DFT results

Sn3Si3C2Ge4 (Pmm2), +1% biaxial strain in the (100) plane by r2SCAN meta-GGA => density of states within about 0.4 eV of the Fermi level 0.125 states/eV per atom, energy relative to the unstrained cell 2.022 meV/atom, mean in-plane stress, positive in tension 1.652 GPa
monoclinic Ti$_{3}$WGe$_{3}$Si$_{5}$ (P2) by DFT (PBEsol) => density of states within about 0.4 eV of the Fermi level 0.330 states/eV per atom
hexagonal TaW$_{3}$S$_{6}$Te$_{2}$ (P-6m2), (0001) in-plane biaxial strain of +3%, no out-of-plane cell relaxation by PBE+D3(BJ) (remark: doubtful) => density of states within about 0.4 eV of the Fermi level 0.249 states/eV per atom
tetragonal Ta$_{3}$Ru$_{5}$B$_{2}$ (P4/mbm), -2.4% axial strain in the [110] direction by DFT (PBE) => density of states within about 0.4 eV of the Fermi level 0.274 states/eV per atom, uniaxial stress, positive in tension -10.09 GPa
monoclinic ZrWMo$_{2}$Se$_{2}$Te$_{6}$ (Pm), pressure: 2 GPa by r2SCAN+rVV10 => density of states within about 0.4 eV of the Fermi level 0.354 states/eV per atom
monoclinic Fe$_{3}$P$_{2}$O$_{10}$ (C2/m), +2% axial strain in the [100] direction by DFT (PBE) => density of states within about 0.4 eV of the Fermi level 0.317 states/eV per atom, spin polarisation near the Fermi level -31.71 %, largest spin moment on one atom 3.895 μB, energy relative to the unstrained cell 1.099 meV/atom, uniaxial stress, positive in tension 1.759 GPa
orthorhombic NbMo (Cmmm) by DFT-LDA => density of states within about 0.4 eV of the Fermi level 0.661 states/eV per atom
trigonal Pt$_{4}$S$_{3}$Se$_{5}$ (P3m1), -2.4% (0001) biaxial strain by rev-vdW-DF2 => density of states within about 0.4 eV of the Fermi level 0.192 states/eV per atom, energy relative to the unstrained cell 11.44 meV/atom, mean in-plane stress, positive in tension -3.847 GPa
tetragonal Ba$_{3}$SrZr$_{2}$Nb$_{2}$O$_{12}$ (I4mm), +0.5% axial strain in the [001] direction by r2SCAN meta-GGA => density of states within about 0.4 eV of the Fermi level 0.202 states/eV per atom
monoclinic Cs$_{3}$Cu$_{8}$Se$_{6}$ (C2/m) by DFT (PBEsol) (remark: doubtful) => density of states within about 0.4 eV of the Fermi level 0.235 states/eV per atom
orthorhombic Hf$_{4}$CN$_{3}$ (Pmmm), pressure: 3 GPa by DFT (PBE) => density of states within about 0.4 eV of the Fermi level 0.261 states/eV per atom
HfZr2N3 (P2/m), +1.5% biaxial strain in the (001) plane, other dimensions held by DFT (PBEsol) => density of states within about 0.4 eV of the Fermi level 0.335 states/eV per atom